DFT results

Formula; Space group; System; Theory; Remark; Result
tetragonal SrTiO3; I4/mcm; Ag on Ti's site, net spin 1 μB at charge -2 and 0 μB at charge -3; HSE06; "depends on the cell's size; may include a distortion of the host itself"; "total mass-weighted distortion ΔQ (-2/-3) 3.62 amu^½ Å; maximum atomic displacement between charge states -2 and -3 0.30 Å"
interstitial H near the interface of Si3N4 on the polar faces of GaN; -; 2.5 Å into the GaN from interface 2, the N face, (000-1), of GaN against Si3N4, bonded to 1 N at charge +1, bonded to 2 Ga at charge -1; HSE06; "one site in one model; this method missed its lab check; includes rebonding"; mass-weighted distortion ΔQ (+1/-1) 5.0 amu^½ Å
diamond cubic silicon; Fd-3m, cubic; complex formed by a substitutional S dopant and a substitutional S dopant, spin state with total moment 0 μB for defect charge +2 and 1 μB for defect charge +1; HISS; -; "total mass-weighted distortion ΔQ (+2/+1) 0.50 amu^½ Å; maximum atomic displacement between charge states +2 and +1 0.02 Å"
beta-silicon nitride; P63/m, hexagonal; interstitial Ta atom, spin state with total moment 3 μB for defect charge +2 and 2 μB for defect charge +1; r2SCAN; -; "total mass-weighted distortion ΔQ (+2/+1) 1.02 amu^½ Å; maximum atomic displacement between charge states +2 and +1 0.09 Å"
near-interfacial O vacancy in the Al2O3/GaAs(001) heterostructure (As-terminated substrate); -; 4.0 Å into the amorphous Al2O3 from interface 1, the upper (001) face of GaAs terminated in arsenic, at a site bonded to 3 aluminum atoms; HSE06; "one site in one model; not converged with the cell's size; a lower structure may be missing; this method missed its lab check; includes rebonding"; mass-weighted distortion ΔQ (+2/0) 10.9 amu^½ Å
c-boron arsenide; -; Ti at the B position, spin state with total moment 1 μB for defect charge 0 and 2 μB for defect charge -1; r2SCAN; -; "total mass-weighted distortion ΔQ (0/-1) 0.56 amu^½ Å; maximum atomic displacement between charge states 0 and -1 0.02 Å"
HfZrO4 (HZO); Pc, monoclinic; Sb at the Hf position, spin state with total moment 1 μB for defect charge -4 and 0 μB for defect charge -5; HSE06; "one charge is never the lowest (negative U); the same atoms are lower as another defect; an unsure charge correction"; "total mass-weighted distortion ΔQ (-4/-5) 5.16 amu^½ Å; maximum atomic displacement between charge states -4 and -5 0.51 Å"
beta-gallium(III) oxide; -; Au at the Ga position, Ga site with O coordination number 6 and average bond distance 2.00 Å, supercell moment 0 μB for charge +2, 1 μB for charge +1; HSE06; -; "total mass-weighted distortion ΔQ (+2/+1) 2.15 amu^½ Å; maximum atomic displacement between charge states +2 and +1 0.24 Å"